DFT results

optB86b-vdW run on FeNi3B2 (Fmm2) finished: magnetic moment per atom = 0.29 Bohr magnetons per atom
r²SCAN run on HfNbCrN₃ (No. 12) (remark: not the ground state) finished: magnetic moment per atom = 0.40 Bohr magnetons per atom
GGA-PBEsol run on ScFeSi(100) (No. 139), 5.8 Å film finished: magnetic moment per atom = 0.27 Bohr magnetons per atom
GGA-PBEsol run on NaFeP(101) (No. 129), 9.8 Å film finished: magnetic moment per atom = 0.13 Bohr magnetons per atom
r²SCAN run on Mn₂Fe₅Al(100) (No. 139), 5.8 Å film finished: magnetic moment per atom = 2.57 Bohr magnetons per atom
HSE run on TiPt2Al4 (R-3m), (0001) surface, 13.8 Å film finished: magnetic moment per atom = 0.15 Bohr magnetons per atom
PBEsol+SOC run on RbGdTe₄ (No. 125) finished: magnetic moment per atom = 1.15 Bohr magnetons per atom
r²SCAN run on Fe₆Co₂Pt (No. 71) finished: magnetic moment per atom = 2.39 Bohr magnetons per atom